First-principles data

| Crystal | Case | Theory | Remark | Result |
|---|---|---|---|---|
| reaction Al(N(CH3)2)2(acac)* → Al(N(CH3)2)2* + acac* on Al-terminated Ni2Al3(10-11) | acac: acetylacetonate | harmonic transition-state theory on optB88-vdW//rev-vdW-DF2 | the same calculation in rev-vdW-DF2 missed its lab check on barriers; the saddle has no imaginary mode on a rigid slab | 200 °C forward rate constant, log10(k/s⁻¹) 3.4; 300 °C forward rate constant, log10(k/s⁻¹) 5.1; 400 °C forward rate constant, log10(k/s⁻¹) 6.4; lg(k_rev/s⁻¹) at 300 °C, site-normalised, unit coverages 6.8; log10 of the reaction probability per incident gas molecule at 300 °C 0.0 |
| the reaction Ru(PhEt)(chd)* → Ru(cyclo[CH2CHCHCHCHCH])(PhEt)* + H* on Ru(10-15) precovered with 5.9 O per nm² | 1.69 nm² cell, PhEt: ethylbenzene, chd: 1,3-cyclohexadiene | harmonic transition-state theory on RPBE//rev-vdW-DF2 | a bond is so stretched that an adsorbate may be little more than its pieces; the layer rearranges into a higher form than its reference, and a lower one may exist; the search may have missed a lower arrangement of the layer; may be too fast, as any rise to the separated fragments isn't counted; the reactant is unbound in this method, so this means little | 200 °C forward rate constant, log10(k/s⁻¹) 13.0; 300 °C forward rate constant, log10(k/s⁻¹) 13.1; 400 °C forward rate constant, log10(k/s⁻¹) 13.1 |
| decomposition of chemisorbed or physisorbed CH2CH to surface-bound CH2C and H on Hf/N-terminated HfN(100) | - | harmonic transition-state theory on RPBE//rev-vdW-DF2 | - | 200 °C forward rate constant, log10(k/s⁻¹) -1.6; 300 °C forward rate constant, log10(k/s⁻¹) 0.8; 400 °C forward rate constant, log10(k/s⁻¹) 2.5; lg(k_rev/s⁻¹) at 300 °C, site-normalised, unit coverages 5.0 |
| HCOOH(ads) → HCOO(ads) + H(ads) on Mo(110) at a N(CH3)2 precoverage of 2.7 nm⁻² | 1.12 nm² cell | harmonic transition-state theory on rev-vdW-DF2 | this method missed its lab check on clean surfaces' barriers | 200 °C forward rate constant, log10(k/s⁻¹) 11.0; 300 °C forward rate constant, log10(k/s⁻¹) 11.4; 400 °C forward rate constant, log10(k/s⁻¹) 11.6; lg(k_rev/s⁻¹) at 300 °C, site-normalised, unit coverages -2.0 |
| the reaction CH* → C* + H* on Rh(100) | - | harmonic transition-state theory on RPBE//rev-vdW-DF2 | - | 200 °C forward rate constant, log10(k/s⁻¹) 6.7; 300 °C forward rate constant, log10(k/s⁻¹) 7.9; 400 °C forward rate constant, log10(k/s⁻¹) 8.7; lg(k_rev/s⁻¹) at 300 °C, site-normalised, unit coverages 5.9 |
| dissociation of adsorbed AlH2F into AlH2* and F* on Al-terminated NiAl(100) | - | harmonic transition-state theory on optB88-vdW//rev-vdW-DF2 | the same calculation in rev-vdW-DF2 missed its lab check on barriers | 200 °C forward rate constant, log10(k/s⁻¹) 8.5; 300 °C forward rate constant, log10(k/s⁻¹) 9.2; 400 °C forward rate constant, log10(k/s⁻¹) 9.7; lg(k_rev/s⁻¹) at 300 °C, site-normalised, unit coverages 7.3; log10 of the reaction probability per incident gas molecule at 300 °C 0.0 |
| CH3C(CH3)NCCH2* → CH3CCH3* + CH2CN* step on the Ni/Si-terminated NiSi(010) slab (bulk axes ordered b < a < c) | - | harmonic transition-state theory on optB88-vdW//rev-vdW-DF2 | the same calculation in rev-vdW-DF2 missed its lab check on barriers | 200 °C forward rate constant, log10(k/s⁻¹) 2.0; 300 °C forward rate constant, log10(k/s⁻¹) 4.1; 400 °C forward rate constant, log10(k/s⁻¹) 5.6; lg(k_rev/s⁻¹) at 300 °C, site-normalised, unit coverages 1.7 |
| dissociation of adsorbed HCOOH into adsorbed HCO and OH on Ir(211) with 1.6 cyclopentadienyl (Cp) per nm² already adsorbed | 1.82 nm² cell | harmonic transition-state theory on r2SCAN+rVV10//rev-vdW-DF2 | the same calculation in rev-vdW-DF2 missed its lab check on clean surfaces' barriers | 200 °C forward rate constant, log10(k/s⁻¹) 7.8; 300 °C forward rate constant, log10(k/s⁻¹) 8.5; 400 °C forward rate constant, log10(k/s⁻¹) 9.0; lg(k_rev/s⁻¹) at 300 °C, site-normalised, unit coverages 0.4 |
| the reaction SiH2Cl2* → SiHCl2* + H* on Si-terminated CoSi2(111) precovered with 9.0 Cl per nm² | 1.12 nm² cell | harmonic transition-state theory on r2SCAN+rVV10//rev-vdW-DF2 | the same calculation in rev-vdW-DF2 missed its lab check on clean surfaces' barriers; the surface itself rearranges; the layer rearranges into a higher form than its reference, and a lower one may exist; may include a further rebuilding of the surface; a lower path may have been missed | 200 °C forward rate constant, log10(k/s⁻¹) -15.6; 300 °C forward rate constant, log10(k/s⁻¹) -10.8; 400 °C forward rate constant, log10(k/s⁻¹) -7.5; lg(k_rev/s⁻¹) at 300 °C, site-normalised, unit coverages -6.2; log10 γ (reaction probability per gas-phase collision with the surface, no blocking by the layer, 300 °C) -24.4 |
| conversion of adsorbed WO(C2H5)Cl3 and adsorbed hydrogen into adsorbed WOCl3 and adsorbed C2H6 on W(110) | - | harmonic transition-state theory on optB88-vdW//rev-vdW-DF2 | the same calculation in rev-vdW-DF2 missed its lab check on barriers; a lower path, on which other bonds change too, may exist; the barrier may be far too high, as the path may not begin at the reactant's lowest pose | log10 of the forward rate constant in site⁻¹ s⁻¹ at 200 °C and unit coverages -1.3; log10 of the forward rate constant in site⁻¹ s⁻¹ at 300 °C and unit coverages 1.2; log10 of the forward rate constant in site⁻¹ s⁻¹ at 400 °C and unit coverages 3.0; lg(k_rev/s⁻¹) at 300 °C, site-normalised, unit coverages -2.5 |
| AlH(CH3)2* → AlH(CH3)* + CH3* over Al3Sc(111) terminated by Al and Sc, CH3 precoverage 8.6 nm⁻² | 1.16 nm² cell | harmonic transition-state theory on RPBE//rev-vdW-DF2 | - | 200 °C forward rate constant, log10(k/s⁻¹) -15.4; 300 °C forward rate constant, log10(k/s⁻¹) -10.9; 400 °C forward rate constant, log10(k/s⁻¹) -7.8; log10 γ (reaction probability per gas-phase collision with the surface, no blocking by the layer, 300 °C) -28.5 |
| HfSi(210) surface reaction SiH3I* → SiH2I* + H* (Si-terminated slab, cell edges b < c < a) | - | harmonic transition-state theory on r2SCAN+rVV10//rev-vdW-DF2 | the same calculation in rev-vdW-DF2 missed its lab check on barriers; the barrier may be far too high, as the path may not begin at the reactant's lowest pose; it probably has a faster way to split | 200 °C forward rate constant, log10(k/s⁻¹) 7.9; 300 °C forward rate constant, log10(k/s⁻¹) 8.9; 400 °C forward rate constant, log10(k/s⁻¹) 9.6; lg(k_rev/s⁻¹) at 300 °C, site-normalised, unit coverages 9.4; log10 of the reaction probability per incident gas molecule at 300 °C 0.0 |
| (CH3)2NNH2(a) → CH3N(CH3)NH(a) + H(a) on the Pt(111) facet | - | harmonic transition-state theory on optB88-vdW//rev-vdW-DF2 | the same calculation in rev-vdW-DF2 missed its lab check on barriers | 200 °C forward rate constant, log10(k/s⁻¹) 3.6; 300 °C forward rate constant, log10(k/s⁻¹) 5.1; 400 °C forward rate constant, log10(k/s⁻¹) 6.1; lg(k_rev/s⁻¹) at 300 °C, site-normalised, unit coverages 6.0; log10 of the reaction probability per incident gas molecule at 300 °C 0.0 |
| CH2CCHNH2* → CH2CCHNH* + H* on Al/Cu-terminated θ-CuAl2(101) | - | harmonic transition-state theory on rev-vdW-DF2 | this method missed its lab check on barriers | 200 °C forward rate constant, log10(k/s⁻¹) 6.5; 300 °C forward rate constant, log10(k/s⁻¹) 7.6; 400 °C forward rate constant, log10(k/s⁻¹) 8.5; lg(k_rev/s⁻¹) at 300 °C, site-normalised, unit coverages 3.1; log10 of the reaction probability per incident gas molecule at 300 °C 0.0 |
| the reaction Si2H6* → 2 SiH3* on Si-terminated PtSi(011) (axes b < a < c) precovered with 5.1 F per nm² | 1.58 nm² cell | harmonic transition-state theory on optB88-vdW//rev-vdW-DF2 | the same calculation in rev-vdW-DF2 missed its lab check on clean surfaces' barriers; it may split as it lands; only an estimate, as no saddle converged | 200 °C forward rate constant, log10(k/s⁻¹) -8.8; 300 °C forward rate constant, log10(k/s⁻¹) -5.1; 400 °C forward rate constant, log10(k/s⁻¹) -2.4 |
| the reaction AlCl3I* → AlCl3* + I* on Al/Cu-terminated η2-CuAl(001) (axes b < c < a) | - | harmonic transition-state theory on RPBE//rev-vdW-DF2 | - | 200 °C forward rate constant, log10(k/s⁻¹) 11.3; 300 °C forward rate constant, log10(k/s⁻¹) 11.5; 400 °C forward rate constant, log10(k/s⁻¹) 11.6; lg(k_rev/s⁻¹) at 300 °C, site-normalised, unit coverages 6.1 |
| surface reaction SiH2I2* → SiH2I* + I* on the silicon-terminated (111) face of C54-phase TiSi2 at an initial N(CH3)2 coverage of 3.7 per nm² | 1.36 nm² cell | harmonic transition-state theory on rev-vdW-DF2 | this method missed its lab check on clean surfaces' barriers; it may split as it lands; the layer rearranges into a higher form than its reference, and a lower one may exist | 200 °C forward rate constant, log10(k/s⁻¹) 5.8; 300 °C forward rate constant, log10(k/s⁻¹) 7.0; 400 °C forward rate constant, log10(k/s⁻¹) 7.8 |
| SiH4* + Cl* → SiH3* + HCl* step on Si-terminated Mo3Si(110) bearing a Cl precoverage of 8.9 atoms per nm² | 1.35 nm² cell | harmonic transition-state theory on optB88-vdW//rev-vdW-DF2 | the same calculation in rev-vdW-DF2 missed its lab check on clean surfaces' barriers; the layer rearranges into a higher form than its reference, and a lower one may exist | log10 of the forward rate constant in site⁻¹ s⁻¹ at 200 °C and unit coverages -12.8; log10 of the forward rate constant in site⁻¹ s⁻¹ at 300 °C and unit coverages -8.8; log10 of the forward rate constant in site⁻¹ s⁻¹ at 400 °C and unit coverages -6.0; lg(k_rev/s⁻¹) at 300 °C, site-normalised, unit coverages -3.5 |
| the reaction MoO2Br2* + H* → MoO2Br* + HBr* on Mo/Si-terminated tetragonal MoSi2(110) | - | harmonic transition-state theory on rev-vdW-DF2 | this method missed its lab check on barriers; the saddle is mainly another motion than the bond's breaking | log10 of the forward rate constant in site⁻¹ s⁻¹ at 200 °C and unit coverages -1.6; log10 of the forward rate constant in site⁻¹ s⁻¹ at 300 °C and unit coverages 1.2; log10 of the forward rate constant in site⁻¹ s⁻¹ at 400 °C and unit coverages 3.2; lg(k_rev/s⁻¹) at 300 °C, site-normalised, unit coverages 11.6 |
| Al–F bond cleavage (Al(CH3CH(CH2)CH3)3F* → Al(CH3CH(CH2)CH3)3* + F*) on the Al/Ru termination of RuAl(110) | - | harmonic transition-state theory on r2SCAN+rVV10//rev-vdW-DF2 | the same calculation in rev-vdW-DF2 missed its lab check on barriers; the slab's lower magnetic state isn't used | 200 °C forward rate constant, log10(k/s⁻¹) 7.9; 300 °C forward rate constant, log10(k/s⁻¹) 8.7; 400 °C forward rate constant, log10(k/s⁻¹) 9.2; lg(k_rev/s⁻¹) at 300 °C, site-normalised, unit coverages 5.9 |